First-principles data

| compound | system | method | remark | thermochemical threshold energy at 0 K [eV] |
|---|---|---|---|---|
| the gas-phase ion-pair formation e⁻ + LaCl3(py) → LaCl3⁻ + pyridine⁺ + e⁻ | py: pyridine | ωB97M-V//ωB97X-D3(BJ) | not checked against measurements | 9.15 |
| gas-phase dissociative electron attachment e⁻ + La(iPr-fmd)3 → La(iPr-fmd)2⁻ + iPr-fmd | iPr-fmd: N,N'-diisopropylformamidinato | PBE0-D3(BJ)//ωB97X-D3(BJ) | not checked against measurements | 4.79 |